Computed values

Task: estimate the r2SCAN result for a Ga atom (neighbours O at 1.87, 1.88, 1.91 and 2.08 Å; H at 1.77 Å; nearest metal In at 3.11 Å; 1.77 Å from the defect) at interstitial H (charge -1; as H on metal; nearest metals Ga at 1.8 Å, In at 1.8 Å, Zn at 2.9 Å, In at 3.0 Å and In at 3.3 Å) in amorphous In-Ga-Zn-O (In:Ga:Zn = 3:1:2) (remark: such values missed their lab check; a learned potential made the glass; usually not the lowest form at this charge).
Answer: ⁷¹Ga QCC (C_Q) 18.8 MHz and quadrupolar asymmetry parameter ηQ 0.28

Q: What does HSE06 give for Au_Si–Al_Si in diamond cubic Si (space group Fd-3m, #227) (total magnetization (μB): 1 for q = -1, 0 for q = -2) (remark: from an extrapolated curve; such barriers missed their lab check, and real ones can be far lower)?
A: The ΔEb for hole capture, q = -2 (classical, from potential energy curves along the configuration coordinate) is 1.55 eV.